SrBe11As2P6 [I-4m2, #119]
functional: HSE06 hybrid DFT
calculated VBM–CBM gap: 1.11 eV

(HXe)(CN) [R3m, #160]
functional: r2SCAN+rVV10
mass per unit volume: 2.79 g/cc
energy relative to competing phases: 1341 meV/atom
cohesive energy per atom: 2.55 eV/atom

Sr2Ga [Pnma, #62]
functional: r2SCAN meta-GGA
elastic shear modulus: 11 GPa
Young modulus: 29 GPa

3R-AgScO2
functional: HSE06 hybrid DFT
cell volume per atom: 13.8 A^3/atom

Ti4GaN2(001) surface [Cmcm, #63]
functional: r2SCAN meta-GGA
E_surf: 2.21 J/m2

LuNi2Cd [Fm-3m, #225], spin-orbit: if heavy
functional: Eliashberg theory (on r2SCAN's linear response, with PBEsol's spin-orbit correction)
ξ0 (clean limit, r2SCAN + any SOC correction): 4299 nm
product λ⟨ω²⟩ of EPC constant and mean square phonon frequency: 61 meV²

CsSrAsSe4 [P21], (100) surface
functional: r2SCAN+rVV10
E_surf: 0.29 J/m2

CoGeNb2O8 [C2/m, #12]
functional: HSE06, on the structure from r2SCAN+U, of the electrons alone, at long wavelengths
n: 2.224
Δn: 0.287